## *CH3CH2I → *CH2CH2I + *H on C6H6*-precovered Mo(110), 1.7 C6H6* nm⁻², 1.75 nm² surface supercell
rev-vdW-DF2 results
remark: this method missed its lab check on clean surfaces' barriers; the clean surface's value is doubtful; the saddle is mainly another motion than the bond's breaking; a reactant or product has no intact minimum; the clean surface's cell may differ in width; further bonds break past the saddle
transition-state destabilisation relative to the clean surface, both energies referenced to the gas (positive = less stable): 0.05 eV